{"formula": "the reaction HCOOH* → HCO* + OH* on Ru(0001) precovered with 1.9 (EtCp) per nm²", "case": "1.59 nm² cell", "xc": "optB88-vdW//rev-vdW-DF2", "remark": "the same calculation in rev-vdW-DF2 missed its lab check on clean surfaces' barriers; the clean surface's cell may differ in width", "ΔΔE_TS (covered − clean, each vs. gas phase) [eV]": -0.01}
{"formula": "loss of one Cl atom from adsorbed MoOCl₄ to the Mo(110) surface, leaving MoOCl₃* and Cl*, at an oxygen precoverage of 5.3 atoms per nm²", "case": "slab area 1.12 × 10⁻¹⁴ cm² per cell", "xc": "rev-vdW-DF2", "remark": "this method missed its lab check on clean surfaces' barriers; the layer rearranges into a higher form than its reference, and a lower one may exist; the clean surface's value is doubtful", "ΔΔE_TS (covered − clean, each vs. gas phase) [eV]": 1.13}